DFT results

[rev-vdW-DF2//r2SCAN+rVV10] otherwise hydrogen-covered silicon (001)-(2×1) surface with SB steps in the rebonded configuration, reaction AsCl3(g) → AsCl2* + Cl* (dissociative adsorption) at two neighbouring rebonded atoms at a step's foot (bare Si and bare Si), A = 4.73 nm² per surface cell (remark: not checked against measurements): energy of adsorption before reaction, with negative values for bound states = -1.66 eV, energy of the product relative to the separated reactants = -3.24 eV
[HSE06-D3(BJ)//r2SCAN+rVV10 with a CCSD(T) cluster correction] α-cristobalite SiO2(101) with 4.9 single silanols per nm², etch step (*O)3Sn(OH) + HF(g) → (*O)3SnF + H2O(g) (HF replacing OH; Sn in place of the reacting Si atom), 1.63 nm² cell (remark: not checked against measurements; a lower adsorbed state, with the proton already passed, may exist): energy change on adsorption of the intact reactant (negative if bound) = -0.54 eV
[HSE06-D3(BJ)//r2SCAN+rVV10 with a ωB97M-V cluster correction] Si0.5Ge0.5(100)-(2×1), with one Cl on each dimer atom, etch step (*Ge)2(*SiCl)GeCl + HCl(g) → (*Ge)(*SiCl)GeCl2 + *GeH (HCl breaking the Ge-Ge back bond), at the Ge that starts bonded to Cl at 2.16, Ge at 2.44, Ge at 2.45 and Si at 2.47 Å, whose 2.45 Å bond breaks, 1.22 nm² cell (remark: not checked against measurements; one random arrangement of the alloy): energy change on adsorption of the intact reactant (negative if bound) = -0.15 eV, E(product) − E(separated reactants) = 0.37 eV
[r2SCAN+rVV10] clean Si(001)-(2×1) with one subsurface Sb atom just below the reaction site, reaction SiH2Cl2(g) → SiHCl2* + H* (dissociative adsorption) at the two atoms of one dimer (bare Si and bare Si), A = 2.36 nm² per surface cell (remark: not checked against measurements): energy of adsorption before reaction, with negative values for bound states = -0.40 eV, energy of the product relative to the separated reactants = -2.19 eV
[RPBE//r2SCAN+rVV10] clean Ge(001) 2×1, reaction NH3(g) → NH2* + H* (dissociative adsorption) at neighbouring atoms of two dimers in one row (bare Ge and bare Ge), A = 2.56 nm² per surface cell (remark: not checked against measurements): energy of adsorption before reaction, with negative values for bound states = -0.65 eV, energy of the product relative to the separated reactants = -0.14 eV
[RPBE//r2SCAN+rVV10] bare Au(111), reaction MoCl5 → MoCl4* + Cl* (dissociative adsorption), 1.16 nm² cell (remark: not checked against measurements): energy of adsorption before reaction, with negative values for bound states = 0.75 eV, energy of the product relative to the separated reactants = 1.07 eV, product energy referenced to the separated reactants, at the energetically preferred site found = 1.05 eV
[r2SCAN+rVV10] H-covered GaN(000-1), reaction Mg(C5H5)2(g) + H* → MgC5H5* + C5H6(g) (exchange with a surface group; the molecule's C atom bonds to the surface group's H atom, and the rest of the molecule stays on the surface) at a surface N atom, H on three top atoms in four, 1.05 nm² cell (remark: not checked against measurements): energy of adsorption before reaction, with negative values for bound states = -0.86 eV, reaction energy from separated reactants to separated products = 0.07 eV, reaction energy to the adsorbed product state, referenced to the separated reactants, before desorption = 0.36 eV
[HSE06-D3(BJ)//r2SCAN+rVV10] InGaZnO4 (amorphous, bare surface), reaction MoO2Cl2 → MoO2Cl* + Cl* (dissociative adsorption), in-plane supercell area of 1.16 nm² (remark: not checked against measurements; one patch of a glass that a learned potential made): energy change on reactant adsorption (adsorbed minus separated) = -2.97 eV, energy of reaction from isolated reactants to product = -2.57 eV, reaction energy (from the separated reactants to the product, at the best site found) = -3.52 eV
[rev-vdW-DF2//r2SCAN+rVV10] H-covered 4H-SiC(11-20), reaction SiCl2(g) + H* → SiHCl2* (insertion in a surface bond) at a surface Si atom, 1.07 nm² cell (remark: not checked against measurements): energy of adsorption before reaction, with negative values for bound states = -0.54 eV, energy of the product relative to the separated reactants = -1.38 eV
[RPBE//r2SCAN+rVV10] β-Si3N4(0001) with 6.0 NH2 and 6.0 NH per nm², etch step (*N)2(*NH)SiF + HF(g) → (*N)2SiF2···*NH2 (HF adding across the Si-N back bond (to *NH); biaxially strained by -2%), 1.44 nm² cell (remark: not checked against measurements): energy change on adsorption of the intact reactant (negative if bound) = -0.23 eV, E(product) − E(separated reactants) = 0.75 eV
[HSE06-D3(BJ)//r2SCAN+rVV10] hydroxylated ZnO (wurtzite) (0001), 5.6 bridging OH/nm^2, reaction O-H* + GaEt3 → O-GaEt2* + C2H6 (first ligand exchange), A = 1.08 nm² per surface cell (remark: not checked against measurements; the polar slab has an unscreened field): energy of adsorption before reaction, with negative values for bound states = -1.85 eV, reaction energy from separated reactants to separated products = -2.32 eV, energy change from the separated reactants to the separated products, at the energetically preferred site found = -2.45 eV, reaction energy to the adsorbed product state, referenced to the separated reactants, before desorption = -2.59 eV, energy cost of desorbing the gaseous product from the surface = 0.27 eV
[RPBE//r2SCAN+rVV10] bare (110)-oriented In0.5Ga0.5As substrate, etch step HCl(g) → Cl (on 1 Ga) + H (on 1 As) (HCl splitting its H-Cl bond, starting over Ga and As), simulation cell of 1.46 nm² (remark: not checked against measurements; the alloy is an ordered stand-in): energy change on adsorption of the intact reactant (negative if bound) = -0.02 eV, E(product) − E(separated reactants) = -0.56 eV, energy of the same dissociation (from the separated reactants to its lowest product found, which may be bonded otherwise than in the equation) = -0.75 eV
[r2SCAN+rVV10] bare amorphous HfO2, etch step CF3I(g) → CF3 (on 1 Hf and 1 O) + I (on 1 Hf) (CF3I breaking its C-I bond), 1.19 nm² cell (remark: not checked against measurements; one patch of a glass that a learned potential made): energy of adsorption before the reaction step (negative if bound) = -0.94 eV, E(product) − E(separated reactants) = -2.23 eV